Simulation summary

We ran TASK on the point defect Sn$_\text{P}$ in trigonal CrLaP$_2$O$_8$ in P$\bar{3}$ (1 in 6) and found that its total magnetization of the cell is 7.999 Bohr magnetons and its largest on-site spin moment is 2.790 Bohr magnetons.

When the point defect Cl$_\text{O}$ (site 1 of 4) in monoclinic CoP$_2$O$_7$ in C2 (1 in 21) is calculated with GAM, the total magnetization of the cell is 14 Bohr magnetons and the largest on-site spin moment is 3.066 Bohr magnetons.

We ran DFT-r2SCAN on the point defect Cs$_\text{Ba}$ (8-fold site) in tetragonal Ba$_3$SiO$_5$ in I4/mcm (1 in 12) and found that its total magnetization of the cell is 1 Bohr magnetons and its largest on-site spin moment is 0.359 Bohr magnetons.

We ran SCAN+rVV10 on the neutral point defect V$_\text{In}$ (site 1 of 2) in trigonal Ga$_2$InPAs$_2$ in P3m1 (36-atom cell) (remark: doubtful) and found that its total magnetization of the cell is 0.287 Bohr magnetons and its largest on-site spin moment is 0.064 Bohr magnetons.

When the point defect Zn$_\text{Ti}$ in β-TiAl$_2$O$_5$ (1 in 6) is calculated with DFT-r2SCAN (remark: doubtful: the moment doesn't fit the electron count, so bands are partly filled on this k-mesh), the total magnetization of the cell is 0.895 Bohr magnetons and the largest on-site spin moment is 0.151 Bohr magnetons.

When P substituting for S (site 2 of 3) in Cd5S3Te2 in Cm (1 in 9) is calculated with N12 (remark: doubtful), the total magnetization of the cell is 0.497 Bohr magnetons and the largest on-site spin moment is 0.061 Bohr magnetons.

We ran rVV10 on Bi substituting for Mn in MnCl2Br2 in P-1 (1 in 6) and found that its total magnetization of the cell is 14 Bohr magnetons and its largest on-site spin moment is 2.745 Bohr magnetons.

We ran DFT (LDA) on the point defect N$_\text{S}$ (next to 2 S) in monoclinic KTlS$_3$ (potassium thallium sulfide) in Cc (1 in 18) and found that its total magnetization of the cell is 1 Bohr magnetons and its largest on-site spin moment is 0.315 Bohr magnetons.